C$_2$H$_2$_ads → 2 CH_ads on HfSi(210) (Si termination, b < c < a) was studied in RPBE//rev-vdW-DF2 (remark: not checked against measurements), where its reaction energy (each species adsorbed separately) equals -0.01 eV. N on O's site near the interface of SiO2 on the polar faces of GaN (2.6 Å into the amorphous SiO2 from interface 2, the N face, (000-1), of GaN against SiO2, at a site bonded to 2 Si) was studied in DFT-HSE06 (remark: one site in one model; this method missed its lab check), where its transition level above valence band of amorphous SiO2 (0/-1) equals 3.18 eV and its transition level below conduction band of amorphous SiO2 (0/-1) equals 4.29 eV. Within DFT-r2SCAN, an O atom (bonded to 3 Ga; 2.52 Å from the defect) at an O vacancy holding two H (charge 0; as two H on metals; the missing O was bonded to 3 Ga; nearest metals Ga at 1.7 Å, Ga at 1.9 Å, Ga at 2.3 Å, Ga at 3.3 Å and Ga at 3.4 Å) in amorphous Ga-Zn mixed oxide with a molar Ga-to-Zn ratio of 5:1 (remark: such values missed their lab check; a learned potential made the glass) is found to have a quadrupole coupling C_Q of ¹⁷O of 4.43 MHz and a field-gradient asymmetry η of 0.47. A Ge atom (bonded to 1 Si at 2.43 Å and 2 Ge at 2.46 to 2.61 Å; 2.0 Å from the defect's centre; 4.9 Å into the Si0.5Ge0.5 from the interface) at a Si vacancy (charge -1; spin moment 1 μB; 3.5 Å into the Si0.5Ge0.5 from the interface) in a stack of Si$_{0.5}$Ge$_{0.5}$ grown pseudomorphically on Si(001) was studied in PBEsol ΔSCF on HSE06 geometries (remark: atoms' shifts narrowly missed their lab check; one small model of the interface; the mean of any spin-split line; includes a move of the unpaired electrons, which photoemission may not show), where its core-level Ge 2p binding-energy shift (relative to the mean line inside the Si0.5Ge0.5 without the defect) equals -0.36 eV. Within r²SCAN+rVV10//rev-vdW-DF2, the reaction Ni(Me-amd)2* + O* → Ni(Me-amd)* + CH3NC(CH3)(O)NCH3* on Ni(111) (Me-amd: N,N'-dimethylacetamidinate) (remark: this method puts whole depositions too far uphill) is found to have a reaction energy (each species adsorbed separately) of 1.39 eV. the reaction Co(tmeda)Cl2* → Co(tmeda)Cl* + Cl* on Co(0001) (tmeda: tetramethylethylenediamine) was studied in harmonic transition-state theory on rev-vdW-DF2 (remark: this method missed its lab check on barriers; the path may not begin at the reactant's pose; it probably has a faster way to split; no saddle was found on the path; further bonds break past the saddle), where its log10 of the reaction probability per collision from the gas (300 °C) equals 0.0. Sr/Zr co-substituted wurtzite GaN with cation-site fractions of 8.33% Sr and 8.33% Zr (zero stress, one Ga$_{40}$Sr$_4$Zr$_4$N$_{48}$ special quasirandom structure (SQS), single-domain) was studied in DFT (LDA) (remark: not checked against measurements), where its elastic constant C11 equals 287 GPa, its elastic constant C12 equals 132 GPa, its elastic constant C13 equals 108 GPa, its elastic constant C33 equals 296 GPa and its elastic constant C44 equals 75 GPa. The reaction Si-H + NH3 → Si-NH2 + H2 of one molecule with one Si-H bond in a-Si:H with C_H = 10 at.% (simulation cell: H$_{12}$Si$_{108}$) (one 1.5 Å site chosen for a low transition-state energy, attacked Si having nearest neighbours H (1.50 Å) and Si (2.32, 2.36, 2.37 Å), leaving H having 1 Si) was studied in r²SCAN+rVV10 (remark: a learned potential made the glass), where its theoretical gap of the cell at Γ (before the molecule comes) equals 1.17 eV, its theoretical gap of the cell at Γ (with the molecule beside it, before it reacts) equals 1.17 eV and its theoretical gap of the cell at Γ (in the product) equals 1.18 eV. The reaction CH3* → CH2* + H* (decomposition of an adsorbed fragment; the group's H moves to a surface Ge atom that is bonded to its site, and its C atom bonds to a surface Ge atom that is bonded to its site) at neighbouring atoms of two dimers in one row (Ge-CH3 and Ge-H) on otherwise clean Ge(001)-2×1 (2.56 nm² cell) was studied in RPBE//r²SCAN+rVV10 (remark: not checked against measurements), where its reaction energy equals 0.76 eV. Within DFT-r2SCAN, nitrogen vacancy (V_N) in the vicinity of the Si$_4$O$_5$N$_2$/Si(001) interface (within a-Si$_4$O$_5$N$_2$, 3.0 Å beyond interface 2, first shell of 3 Si) (remark: one site in one model; the defect moves or rebonds away from this site; its rebonding leaves an atom further out short of a bond; the same calculation in HSE06 missed its lab check) is found to have a transition level above valence band of Si (+1/0) of 0.20 eV and a transition level above valence band of Si (0/-1) of 0.37 eV. defect complex V_O + 2 F near the heterointerface of a monoclinic HfO$_2$(001) film on amorphous SiO$_2$ (at a depth of 1.5 Å in monoclinic HfO$_2$ from interface 1) was studied in DFT-r2SCAN (remark: one site in one model; not checked against measurements), where its binding energy (positive if bound) relative to 2 separate atoms of interstitial F 3.4 Å into the monoclinic HfO2 (Fermi level at the CBM of monoclinic HfO2) equals 2.69 eV. Within PBEsol on HSE06 geometries, a Rh-for-Ti substitution (Rh$_\text{Ti}$) in rutile titanium dioxide (charge 0, spin 1/2, about C2h symmetry, nucleus: O with 2 Ti at 1.93 to 1.98 Å and 1 Rh at 1.98 Å, 1.98 Å from the atom with the most spin, mean of 2 alike) is found to have an isotropic ¹⁷O hyperfine coupling a of -2.12 MHz, an axial ¹⁷O hyperfine coupling b (A∥ = a + 2b) of -9.42 MHz, a quadrupole coupling eQVzz/h of ¹⁷O of -4.52 MHz and a net spin on the atom (in its Voronoi cell) of 0.057 electrons. Within LAK on r²SCAN geometries, an O atom (neighbours In at 2.14 Å (which has 5 O), In at 2.20 Å (5 O), In at 2.25 Å (4 O), In at 2.40 Å (6 O); 2.35 Å from the defect) at an O vacancy holding one H (charge -1; as H on metal; the missing O was bonded to 2 In and 1 Ga; nearest metals Ga at 1.5 Å, In at 2.0 Å, In at 2.6 Å, In at 3.2 Å and Ga at 3.2 Å) in amorphous In-Ga mixed oxide with a molar In-to-Ga ratio of 2:1 (remark: such values missed their lab check; a learned potential made the glass; it may ionize in a larger cell; metals trap two of the electrons, and in HSE06 such forms are almost never as stable as charge +1) is found to have a quadrupole coupling C_Q of ¹⁷O of -2.30 MHz and a field-gradient asymmetry η of 0.85. Within DD-PBE0 on HSE06 geometries, an Al–N defect pair (Al$_\text{Si}$–N$_\text{O}$) in sinoite (disilicon dinitride oxide) (q = 0, S = 1, approximate C1 symmetry) (remark: such values missed their lab check; not corrected for spin contamination) is found to have a zero-field splitting D (spin-spin part only) of 45968 MHz and a size of the zero-field splitting E (spin-spin part only) of 169 MHz. Interstitial F in alpha-quartz SiO2 (P3221) (net spin 1 μB at charge 0 and 0 μB at charge -1) was studied in HISS (remark: such values missed their lab check), where its relaxation energy (charge 0, from the geometry of charge -1) equals 1.75 eV, its Huang Rhys factor (charge 0, from the geometry of charge -1) equals 65, its effective phonon energy (charge 0, along the 0/-1 configuration coordinate) equals 23 meV, its relaxation energy (charge -1, from the geometry of charge 0) equals 2.59 eV, its Huang Rhys factor (charge -1, from the geometry of charge 0) equals 60 and its effective phonon energy (charge -1, along the 0/-1 configuration coordinate) equals 40 meV. a vacuum-separated HfO$_2$ (001) slab containing 6 cation planes and constructed from the tetragonal structure (space group P42/nmc) (indices for (a, b, c) = (3.6, 3.6, 5.2) Å, 1 HCl(ads) per 25 Å² on each side) was studied in PBEsol on r²SCAN+rVV10 geometries (remark: not checked against measurements; the film left that phase as it relaxed, and what it became depends on the search; the bare film is only metastable), where its energy change from the bare film (per HCl taken up, negative if favorable) equals -2.024 eV. Within binary-encounter-Bethe (BEB) theory on G0W0 levels//ωB97X-D3(BJ), gaseous Ge(OMe) (name: methoxogermanium) (remark: not checked against measurements) is found to have a total electron-impact ionization cross section at 8 eV of 0.258 Å², a total electron-impact ionization cross section at 10 eV of 0.733 Å², a total electron-impact ionization cross section at 12 eV of 1.28 Å², a total electron-impact ionization cross section at 15 eV of 2.32 Å², a total electron-impact ionization cross section at 20 eV of 4.19 Å² and a total electron-impact ionization cross section at 30 eV of 6.69 Å². Within DFT-r2SCAN, a F–Si defect pair (F$_\text{O}$–Si$_\text{Ge}$) in rutile germanium dioxide (P4$_2$/mnm, no. 136) (charge +1, C2v symmetry, local vibrational mode: the 2nd highest of 2, in a phonon gap) (remark: may lie within the host's longitudinal optical band) is found to have a share of the mode's kinetic energy (on an O 1.77 Å from the defect's Si, the 3rd highest in share of 4 such) of 0.06, a share of the mode's kinetic energy (on an O 1.77 Å from the defect's Si, the 4th highest in share of 4 such) of 0.05 and a share of the mode's kinetic energy (on the defect's F) of 0.02. a ferroelectric Pca2_1 Hf$_{0.5}$Zr$_{0.5}$O$_2$(001) film sandwiched between Ta-terminated TaN(111) electrodes under short-circuit conditions (8 cation planes thick, ordered alloy, rock-salt TaN strained to fit the film, abrupt single-domain model, polarization counted from cubic fluorite, with 1/2 O removed and 1/2 F added for each outermost cation at its top interface, polarized away from the top interface, at the interface that the polarization points away from) was studied in r²SCAN+rVV10 (remark: not checked against measurements), where its greatest height of the film's O beyond its outermost cations equals 1.68 Å. Within DFT-HSE06, a Ca–N defect pair (Ca$_\text{Al}$–N$_\text{O}$) in alpha-alumina (R$\bar{3}$c, no. 167) (charge +1, spin 1/2, about C1 symmetry, nucleus: Ca with 5 O at 2.09 to 2.50 Å and 1 N at 2.40 Å, part of the defect, 2.4 Å from the atom with the most spin) (remark: this charge is never the stable one) is found to have a quadrupole coupling eQVzz/h of ⁴³Ca of -5.96 MHz, a field-gradient asymmetry η of 0.36, a net spin on the atom (in its Voronoi cell) of -0.001 electrons, a net s spin on the atom (in its PAW sphere) of -0.001 electrons and a net d spin on the atom (in its PAW sphere) of -0.001 electrons. Within DFT-r2SCAN, a free-standing [0001] nanowire (d = 0.65 nm) of tantalum disilicide (P6$_2$22, no. 180) (modeled as a periodic Ta$_5$Si$_{10}$ cell of 15 atoms) (remark: partly reconstructed from the ideal cut) is found to have a mean change in bond length on relaxing from the ideal cut of 5.7 % and a largest distance between nuclei across the wire of 5.9 Å. Within HSE06 on r²SCAN geometries, the S primary knock-on atom (PKA) in molybdenum disulfide (2H, bonded to 3 Mo, 150 atoms at 0 K, r2SCAN+rVV10 lattice, kick [0.7 0.3 -1 0.48], 31° off bond, 0.8 Å impact parameter with the S atom 4.4 Å ahead, one run after a 51.4 eV kick) (remark: not checked against measurements) is found to have a potential energy over the perfect crystal's (at the trajectory's highest frame) of 39.50 eV. Within HSE06 on r²SCAN geometries, a Zn atom (bonded to 4 O; 2.96 Å from the defect) at an O vacancy holding two H (charge +2; as one H on metal and a hydroxyl; the missing O was bonded to 4 Zn; nearest metals Zn at 1.9 Å, Zn at 1.9 Å, Zn at 2.3 Å, Zn at 2.9 Å and Zn at 3.1 Å) in amorphous Ga-Zn mixed oxide with a molar Ga-to-Zn ratio of 1:5 (remark: such values missed their lab check; a learned potential made the glass) is found to have a quadrupole coupling C_Q of ⁶⁷Zn of 32.4 MHz. Within r²SCAN+rVV10, the band of the bend of OH bonded to three La (the highest in wavenumber of 3 such; one mode per cell) at the reacting site before the step O-HfCl3* + H2O → O-HfCl2(OH)* + HCl (earlier: HfCl4 binds at O-H and loses Cl as HCl) on hydroxylated h-La$_2$O$_3$(0001) slab carrying 10.0 OH groups per nm² (lateral cell size 1.2 nm²) (remark: not checked against measurements; one of several forms of this termination) is found to have an infrared intensity (per cell, field normal to the surface) of 1.6 km/mol. Within r²SCAN-D4/SMD//B3LYP-D4, the cleavage of the Si-H bond of SiH(GeH$_3$)$_2$-H (a cluster model of SiGe) by OH⁻ with N(CH$_3$)$_4$⁺ in aqueous solution (3 more waters included explicitly, 1 mol dm⁻³ etchant with its components already associated, proceeds associatively) (remark: this method missed its lab check; the change with temperature is unreliable; rough, as its top isn't a saddle) is found to have a log10 of the Eyring rate per bond in s⁻¹ (80 °C, 1 mol/L of preassociated etchant) of 1.8. Within G0W0@ωB97X-D3(BJ)//ωB97X-D3(BJ), gaseous Ge(OEt)3 (name: triethoxogermanium) (remark: not checked against measurements) is found to have a binding energy of occupied level 19 (counted from the highest, with levels of like energy grouped) of 23.9 eV, a binding energy of occupied level 20 (counted from the highest, with levels of like energy grouped) of 30.3 eV and a binding energy of occupied level 21 (counted from the highest, with levels of like energy grouped) of 30.9 eV. A N–Re defect pair (N$_\text{Se}$–Re$_\text{W}$) in 2H-tungsten diselenide (2H polytype, at the measured lattice, charge 0, Cs symmetry, local vibrational mode: the 4th highest of 4, mostly of atoms other than the defect's N, in a phonon gap) was studied in DFT-r2SCAN, where its share of the mode's kinetic energy (on a W 2.01 Å from the defect's N, the higher in share of 2 such) equals 0.23, its share of the mode's kinetic energy (on a W 2.01 Å from the defect's N, the lower in share of 2 such) equals 0.20, its share of the mode's kinetic energy (on a Re 2.04 Å from the defect's N) equals 0.18 and its share of the mode's kinetic energy (on a nearby Se) equals 0.06. An In atom (with a share of the trapped electrons; neighbours O at 2.07, 2.12, 2.14 and 2.16 Å; nearest metal In at 3.02 Å; 1.91 Å from the defect) at an O vacancy (charge 0; the missing O was bonded to 2 In and 2 Zn; nearest metals In at 1.8 Å, In at 1.9 Å, Zn at 2.0 Å, Zn at 2.6 Å and Ga at 3.7 Å) in amorphous In-Ga-Zn-O (In:Ga:Zn = 5:1:6) was studied in LAK ΔSCF on r²SCAN geometries (remark: not checked against measurements; a learned potential made the glass), where its core-level In 3d binding-energy shift (relative to its element's mean in the defect-free film) equals 0.08 eV. Hf–O bond cleavage in HfF$_3$-OHf(OH)$_3$ (a cluster model of HfO$_2$) by H$_2$O$_2$ in aqueous solution with the reagent's O–O bond left intact (plus 3 explicit H2O, etchant conc. 1 M, route beginning with attachment of the incoming group to the metal) was studied in LC-ωPBE-D3(BJ)/SMD//B3LYP-D4 (remark: this method missed its lab check; includes the metal's uptake of water; the metal may hold too few waters; forms with a further bridge, which can be much lower, were left out), where its Gibbs energy of the reactant complex relative to the separated reactants (25 °C) equals -101.4 kJ/mol, its Gibbs energy of the first transition state relative to the separated reactants (Hf-O forms, 25 °C) equals -78.5 kJ/mol, its Gibbs energy of the first intermediate relative to the separated reactants (with the bond whole and a new group other than water on the metal, 25 °C) equals -118.3 kJ/mol, its Gibbs energy of the second transition state relative to the separated reactants (H transfer, 25 °C) equals -119.6 kJ/mol, its Gibbs energy of the second intermediate relative to the separated reactants (with the bond whole and a new group other than water on the metal, 25 °C) equals -135.3 kJ/mol and its Gibbs energy of the third intermediate relative to the separated reactants (with the bond whole and a new group other than water on the metal, 25 °C) equals -128.1 kJ/mol. an adatom of Ge on free-standing monolayer 2H-MoSe2 was studied in rev-vdW-DF2 (remark: not checked against measurements), where its formation energy when neutral (from diamond-structure Ge) equals 2.60 eV. Within r²SCAN+rVV10, a Si atom (in a molecule with no bond to the surface; bonded to N and 3 C) of intact adsorbed SiMe3(NMe2) on 1 ML H(fcc)/Ru(0001) (coverage 0.99 × 10¹⁴ cm⁻²) is found to have a bond length Si-N of 1.76 Å, a shortest bond length Si-C of 1.86 Å, a longest bond length Si-C of 1.88 Å and a height above the adsorbate-free surface's top heavy atom of 4.5 Å. Within harmonic transition-state theory on RPBE//rev-vdW-DF2, the surface reaction SiCl$_2$F$_2$* → SiCl$_2$F* + F* on CsCl-type RuSi (110), Ru/Si-terminated, carrying 12.3 F per nm² beforehand (simulation cell of 0.97 nm² in the surface plane) (remark: the surface itself rearranges; the layer rearranges into a lower form than its reference; the layer has a lower arrangement that the search missed; counts from the reactant's rearranged layer; may include a further rebuilding of the surface; only an estimate, as no saddle converged; the reactant is unbound in this method, so this means little) is found to have a log10 of the forward rate constant in s⁻¹ (200 °C) of -26.2, a log10 of the forward rate constant in s⁻¹ (300 °C) of -19.7 and a log10 of the forward rate constant in s⁻¹ (400 °C) of -15.2.